Calculated properties

| Compound | Case | Method | Remark | Log10 of the net rate per site in s⁻¹, ignoring competing reactions (150 °C) | Log10 of the net rate per site in s⁻¹, ignoring competing reactions (250 °C) | Log10 of the net rate per site in s⁻¹, ignoring competing reactions (350 °C) |
|---|---|---|---|---|---|---|
| a-SiO2 (4.1 OH/nm²) | reaction O-[C3H9Si]* + RuCp2 → O-Ru(C5H5)* + [C3H9Si]C5H5 (RuCp2 = bis(cyclopentadienyl)ruthenium) at a full inhibitor layer of (dimethylamino)trimethylsilane (bound by SiMe3(NMe2) + H* → SiC3H9* + C2H7N; 2.8 per nm²), 1.45 nm² cell, gas at 10 Pa | transition-state theory on r2SCAN+rVV10 | not checked against measurements; a higher saddle may lie on the way; one patch of a glass that a learned potential made; the slab has a lower form; with estimated vibrations | -43.2 | -35.1 | -29.6 |